Computed values

4H-SiC, Os at the Si position (Os_Si), 4H polytype, charge +2, spin 1, on the quasi-cubic site of Si, about C3v symmetry, nucleus: C with 4 Si at 1.88 to 1.89 Å, 4.8 Å from the atom with the most spin, mean of 3 alike | DD-PBE0 on HSE06 geometries | isotropic ¹³C hyperfine coupling constant 1.40 MHz | anisotropic ¹³C HFC A_aniso (A∥ = A_iso + 2A_aniso) 0.63 MHz | atomic spin population (Voronoi partitioning) 0.009 electrons
diamond (C), Cd substitutional (Cd_C), charge +1, spin 3/2, about Td symmetry, nucleus: C with 4 C at 1.52 to 1.54 Å, 3.66 Å from the atom with the most spin, mean of 12 alike | DD-PBE0 on HSE06 geometries | isotropic ¹³C hyperfine coupling constant 2.15 MHz | anisotropic ¹³C HFC A_aniso (A∥ = A_iso + 2A_aniso) 0.58 MHz | atomic spin population (Voronoi partitioning) 0.010 electrons